DFT results

r2SCAN predicts that the cesium gold chloride CsAu<sub>2</sub>Cl<sub>3</sub> (Cmcm, no. 63) has a density ρ of 5.757 g cm⁻³, an average nearest-neighbour interatomic distance of 2.672 angstrom, an a-axis length of 9.642 angstrom, a b-axis length of 13.43 angstrom, a length of lattice vector c of 5.642 angstrom and an average Au-site bond length (6 nearest neighbors) of 2.777 angstrom. PBEsol predicts that Ni<sub>6</sub>Si<sub>2</sub>Ge (P-6, no. 174) has a density ρ of 8.066 g cm⁻³, an average nearest-neighbour interatomic distance of 2.324 angstrom and a minimum first-shell distance around Ni of 2.281 angstrom. PBE predicts that cubic perovskite strontium hafnate has a density ρ of 7.265 g cm⁻³, an average nearest-neighbour interatomic distance of 2.250 angstrom, an a-axis length of 4.156 angstrom and an average Hf-site bond length (6 nearest neighbors) of 2.078 angstrom. When it is measured, a = 4.08 Å (E2_1 (perovskite type)). When SrHfO3 (perovskite) is measured, the density is 7.74 g/cm³ (from unit-cell volume). PBEsol predicts that L10 PdPt (P4/mmm) has a density ρ of 17.01 g cm⁻³, an average nearest-neighbour interatomic distance of 2.750 angstrom, an a-axis length of 2.753 angstrom, a length of lattice vector c of 3.883 angstrom and an average Pt-site bond length (12 nearest neighbors) of 2.751 angstrom.